{"formula": "rhombohedral AuSb (11-20) surface", "sg": "R-3m, rhombohedral", "case": "film 6.1 angstroms in thickness", "xc": "DFT (PBEsol)", "surface energy σ [J m-2]": 0.83}
{"formula": "orthorhombic CaYNi4Si4", "sg": "Cmmm, orthorhombic", "case": "Au(Ni) center, 1 of 12 replaced", "xc": "AM05", "density of states within about 0.4 eV of the Fermi energy [states/eV per atom]": 0.611}
{"formula": "tetragonal magnesium cyanamide (110) surface", "sg": "I-42d, tetragonal", "case": "film 9.5 angstroms in thickness", "xc": "DFT (r2SCAN)", "remark": "doubtful: the cells may differ in a second way, such as a distortion that only some of them made, so their differences needn't come from the stated change", "ionization potential (IP) [eV]": 6.51}
{"formula": "triclinic La6Sb2AsTe3", "sg": "P-1, triclinic", "case": "Y(La) center (next to 2 As, 1 Sb and 3 Te), 1 of 18 replaced", "xc": "DFT (r2SCAN)", "a [Å]": 4.547, "b-axis lattice constant [Å]": 9.173, "c lattice constant [Å]": 10.22, "average distance from the impurity site to the 6 nearest atoms [Å]": 3.156, "change in average atomic volume [%]": -0.719}
{"formula": "orthorhombic strontium stannate (001) surface", "sg": "Pnma, orthorhombic", "case": "film 8.6 angstroms in thickness", "xc": "DFT (PBEsol)", "electron affinity χ [eV]": 4.64}
{"formula": "NaDySe2", "sg": "R-3m", "case": "(11-20) surface, 4.1 Å film", "xc": "PBEsol+SOC", "highest spin moment of any atom [μ_B]": 4.672, "largest magnitude of the atomic orbital moment μL [μ_B]": 2.633}
{"formula": "tetragonal ordered Cd0.2Hg0.4Zn0.4Se", "sg": "I-4m2, tetragonal", "xc": "DFT (PBEsol)", "C44 [GPa]": 26.04, "νH": 0.351, "longitudinal wave speed cL in a polycrystal [km/s]": 3.494, "aggregate shear-wave velocity VS [km/s]": 1.672, "θD from the mean sound velocity [K]": 189.1}
{"formula": "tetragonal Rh2NiInC", "sg": "P4/mmm, tetragonal", "case": "V(Ni)⁰ center, 30-atom cell, μi = μi(pure element)", "xc": "DFT (PBEsol)", "ΔEf [eV]": 0.67}
{"formula": "L21 Rh2CuSn", "case": "Pt(Rh) center, 1 of 16 replaced", "xc": "hybrid DFT (HSE06)", "density of states within about 0.4 eV of the Fermi energy [states/eV per atom]": 0.245}
{"formula": "MgNi4As2", "sg": "P42/mnm", "xc": "DFT (PBEsol)", "remark": "without LO-TO splitting", "top zone-centre optical mode [cm⁻¹]": 306}
{"formula": "hexagonal Nb2BGe", "sg": "P63/mmc, hexagonal", "xc": "AM05", "density of states within about 0.4 eV of the Fermi energy [states/eV per atom]": 0.457}
{"formula": "orthorhombic Ti3Pt4Si4", "sg": "Immm, orthorhombic", "xc": "hybrid DFT (HSE06)", "volume per atom [Å³ per atom]": 15.0}
{"formula": "tetragonal ordered HgS0.5Se0.5", "sg": "I-42d, tetragonal", "xc": "Stillinger-Weber (force field)", "remark": "without LO-TO splitting", "top zone-centre optical mode [cm⁻¹]": 341}
{"formula": "triclinic In3Ga3NP4As", "sg": "P1, triclinic", "xc": "hybrid DFT (HSE06)", "average electron effective mass [m0]": 0.10}
{"formula": "tetragonal Sc2Rh4ZnAgB", "sg": "I4mm, tetragonal", "xc": "hybrid DFT (HSE06)", "volume per atom [Å³ per atom]": 14.5}
{"formula": "rhombohedral MgVN2 (10-10) surface", "sg": "R-3m, rhombohedral", "case": "film 6.7 angstroms in thickness", "xc": "DFT (PBEsol)", "magnetic moment per atom [μB per atom]": 0.06}
{"formula": "orthorhombic WTi2O6", "sg": "C222, orthorhombic", "case": "Nb(W) center, 1 of 4 replaced", "xc": "DFT (r2SCAN)", "density of states within about 0.4 eV of the Fermi energy [states/eV per atom]": 0.310, "electron spin polarization in an energy window around EF [%]": 50.43, "net magnetic moment of the simulation cell (spin only) [μ_B]": 6.982, "highest spin moment of any atom [μ_B]": 0.572}
{"formula": "tetragonal Mo5Pt4 (110) surface", "sg": "I4/mmm, tetragonal", "case": "film 5.9 angstroms in thickness", "xc": "hybrid DFT (HSE06)", "E_vac − EF [eV]": 4.39}
{"formula": "tetragonal AgBiSTe", "sg": "P4/nmm, tetragonal", "xc": "DFT (PBEsol)", "density of states within about 0.2 eV of the Fermi energy [states/eV per atom]": 0.127}
{"formula": "orthorhombic Zr3TaSi2", "sg": "Fmm2, orthorhombic", "case": "Nb(Ta) center, 1 of 6 replaced", "xc": "DFT (r2SCAN)", "a [Å]": 5.244, "b-axis lattice constant [Å]": 9.058, "c lattice constant [Å]": 9.287, "average distance from the impurity site to the 15 nearest atoms [Å]": 3.157, "change in average atomic volume [%]": 0.109}
{"formula": "monoclinic Sc2Cr2CSi2 (100) surface", "sg": "C2/m, monoclinic", "case": "film 8.5 angstroms in thickness", "xc": "vdW-DF-cx", "magnetic moment per atom [μB per atom]": 0.42}
{"formula": "trigonal ordered TaW0.5Mo2.5N4", "sg": "P3m1, trigonal", "case": "P(N) center (site 3 of 8), doped with 4.17% phosphorus", "xc": "r2SCAN+SOC", "density of states within about 0.4 eV of the Fermi energy [states/eV per atom]": 0.366}
{"formula": "tetragonal TiTaNiAu (110) surface", "sg": "P4mm, tetragonal", "case": "film 4.5 angstroms in thickness", "xc": "DFT (r2SCAN)", "surface energy σ [J m-2]": 2.03}
{"formula": "Hf2ZrFe", "sg": "Cmc21", "xc": "DFT (r2SCAN)", "remark": "doubtful", "b-axis lattice constant [Å]": 10.82}
{"formula": "trigonal HfZrCSb (11-20) surface", "sg": "P-3m1, trigonal", "case": "film 8.5 angstroms in thickness", "xc": "hybrid DFT (HSE06)", "E_vac − EF [eV]": 3.96}
{"formula": "hexagonal MgZnGa", "sg": "P-6m2, hexagonal", "xc": "DFT (r2SCAN)", "formation energy [eV/atom]": -0.11}
{"formula": "tetragonal LaIr2GeSi (100) surface", "sg": "I4mm, tetragonal", "case": "film 12.4 angstroms in thickness", "xc": "DFT (r2SCAN)", "density of states within about 0.2 eV of the Fermi energy [states/eV per atom]": 0.390}
{"formula": "MgZn2F6", "sg": "P-31m", "case": "(10-10) surface, 17.7 Å film", "xc": "hybrid DFT (HSE06)", "ionization potential (IP) [eV]": 9.29}
{"formula": "tetragonal SrYGa4 (100) surface", "sg": "I-4m2, tetragonal", "case": "film 6.3 angstroms in thickness", "xc": "DFT (r2SCAN)", "density of states within about 0.2 eV of the Fermi energy [states/eV per atom]": 0.719}
{"formula": "L12 Pt3Sn", "sg": "Pm-3m, cubic", "case": "Pd(Sn) center, 1 of 8 replaced", "xc": "hybrid DFT (HSE06)", "substitution energy [eV]": 2.54}
{"formula": "tetragonal NaAgC2 (110) surface", "sg": "P4/mmm, tetragonal", "case": "film 10.5 angstroms in thickness", "xc": "TASK", "electron affinity χ [eV]": 2.62}
{"formula": "trigonal molybdenum mononitride", "sg": "P3m1, trigonal", "case": "Pb(Mo) center, 1 of 18 replaced", "xc": "DFT (r2SCAN)", "a [Å]": 2.887, "c lattice constant [Å]": 2.899, "average distance from the impurity site to the 6 nearest atoms [Å]": 2.431, "change in average atomic volume [%]": 3.825}